{"compound": "AuCuS3Se", "space_group": "P21/m", "method": "DFT (r2SCAN)", "energy of formation [eV per atom]": -0.10}
{"compound": "BaLaBi", "space_group": "I4/mmm", "method": "r2SCAN+rVV10", "energy of formation [eV per atom]": -0.96}
{"compound": "CsIrO4", "space_group": "C2/c", "method": "DFT (r2SCAN)", "energy of formation [eV per atom]": -1.00}
{"compound": "Ni2PdPtTe6", "space_group": "R3", "method": "DFT (r2SCAN)", "energy of formation [eV per atom]": -0.23}
{"compound": "Ag2Ca2Sn3", "space_group": "Cmcm", "method": "DFT (r2SCAN)", "energy of formation [eV per atom]": -0.46}
{"compound": "La4MgRu", "space_group": "F-43m", "method": "DFT (r2SCAN)", "energy of formation [eV per atom]": -0.24}
{"compound": "La5Sb2As2", "space_group": "Cmce", "method": "r2SCAN+rVV10", "energy of formation [eV per atom]": -1.43}
{"compound": "Au5CaPd2", "space_group": "Pbam", "method": "DFT (r2SCAN)", "energy of formation [eV per atom]": -0.36}
{"compound": "Al2MgZn6", "space_group": "Immm", "method": "DFT (r2SCAN)", "energy of formation [eV per atom]": 0.01}
{"compound": "Ag2O4P", "space_group": "I4/mmm", "method": "DFT (r2SCAN)", "energy of formation [eV per atom]": -1.22}
{"compound": "TlBa2YF8", "space_group": "I-4m2", "method": "DFT (r2SCAN)", "energy of formation [eV per atom]": -3.87}
{"compound": "K2PuSmTe4", "space_group": "P2/m", "method": "r2SCAN+rVV10", "energy of formation [eV per atom]": -1.57}
{"compound": "CuMo2O8Y", "space_group": "P1", "method": "DFT (r2SCAN)", "energy of formation [eV per atom]": -2.32}
{"compound": "MnHf3Se8", "space_group": "R-3m", "method": "r2SCAN+rVV10", "energy of formation [eV per atom]": -1.28}
{"compound": "Y10Sn4C3", "space_group": "I4/mmm", "method": "DFT (r2SCAN)", "energy of formation [eV per atom]": -0.81}
{"compound": "B2Li4O5", "space_group": "C2/c", "method": "DFT (r2SCAN)", "energy of formation [eV per atom]": -2.43}